[RPBE on rescaled r2SCAN geometries] Ag (space group Fm-3m), free-standing 1.06 nm diameter [100] nanowire, 21 atoms per repeat: density of states at the Fermi level = 0.321 states/(eV atom)